{"compound": "Br3K7O2", "space_group": "I4/mmm, #139", "method": "r2SCAN meta-GGA", "Eg (r2SCAN, no SOC) [eV]": 1.40}
{"compound": "IrLa4RhTe2", "space_group": "P2/m, #10", "method": "r²SCAN+rVV10", "bare plasma frequency ωpl [eV]": 3.52, "RMS Fermi velocity [×10⁵ m/s]": 4.71, "ρλ [×10⁻¹⁶ Ω m²]": 19.4, "min. plasma freq. [eV]": 3.35, "largest principal plasma frequency [eV]": 3.74, "ρλ product along the best axis [×10⁻¹⁶ Ω m²]": 16.5}
{"compound": "Ag6F8Zn", "space_group": "R-3, #148", "method": "r2SCAN meta-GGA", "VB1–VB2 splitting [eV]": 0.00}
{"compound": "CoNbPd", "space_group": "Cmcm, #63", "method": "r2SCAN meta-GGA", "stiffness coefficient c44 [GPa]": 67.5, "stiffness coefficient c55 [GPa]": 100, "stiffness coefficient c66 [GPa]": 101}
{"compound": "AsLiMgO4", "space_group": "Cmcm, #63", "method": "HSE06 hybrid DFT", "theoretical energy gap [eV]": 5.45}
{"compound": "Cr3FeAs4", "space_group": "P2/m", "method": "r2SCAN meta-GGA", "(ρλ)_max (worst transport axis) [×10⁻¹⁶ Ω m²]": 34.0, "current spin polarization [%]": 54}
{"compound": "Pt9Sb2Sn", "space_group": "P2/m, #10", "method": "r2SCAN meta-GGA", "E_form [eV/atom]": -0.20}
{"compound": "Cu4Ga4Hf3", "space_group": "Immm, #71", "method": "r2SCAN meta-GGA", "average Bader charge of Hf [e]": 1.55, "average Bader charge of Cu [e]": -0.49, "average Bader charge of Ga [e]": -0.67}
{"compound": "AsBBa3O3", "space_group": "P6_3/mmc, #194", "method": "r2SCAN meta-GGA", "5p orbital population per Ba atom (occupied states)": 5.9, "barium 5p band centre (filled states only, valence band top at zero) [eV]": -12.98, "2p orbital population per B atom (occupied states)": 1.0, "boron 2p band centre (filled states only, valence band top at zero) [eV]": -5.77, "4s orbital population per As atom (occupied states)": 1.8, "arsenic 4s band centre (filled states only, valence band top at zero) [eV]": -8.63}
{"compound": "AlCa2Cu3Ga4", "space_group": "P-4m2, #115", "method": "r2SCAN meta-GGA", "orbital-resolved DOS at EF for Ca 3d (eV⁻¹ per Ca atom)": 0.36, "orbital-resolved DOS at EF for Cu 3d (eV⁻¹ per Cu atom)": 0.11, "orbital-resolved DOS at EF for Ga 4s (eV⁻¹ per Ga atom)": 0.041, "orbital-resolved DOS at EF for Ga 4p (eV⁻¹ per Ga atom)": 0.48, "orbital-resolved DOS at EF for Al 3p (eV⁻¹ per Al atom)": 0.25}
{"compound": "C3Si3Ti2V4", "space_group": "C2/c, #15", "method": "r2SCAN meta-GGA", "average Bader charge of Ti [e]": 1.53, "average Bader charge of V [e]": 1.24, "average Bader charge of Si [e]": -0.89, "average Bader charge of C [e]": -1.79}
{"compound": "B7Hf3Mn", "space_group": "Cmcm, #63", "method": "r2SCAN meta-GGA", "average volume per atom [Å³/atom]": 9.7}